When rhombohedral LuAlO3 in R3c, no. 161 is calculated with LAK, the mean electron effective mass is 0.41 m_e.
Measurements on In0.5Ga1.5O3 (alloy) find a band gap of 4.55 eV (film). We ran PBE0@PBE on rhombohedral ordered In0.5Ga1.5O3 in R3, no. 146 and found that its calculated band gap is 4.51 eV.
We ran PBE on tetragonal SnWO5 in I4mm, no. 107 (at 9 GPa) and found that its volume is 17.6 Å³/atom.
We ran PBE+U on tetragonal EuAg4Cd8 in I4/mmm, no. 139 and found that its lattice constant a is 10.06 Å and its lattice constant c is 5.700 Å.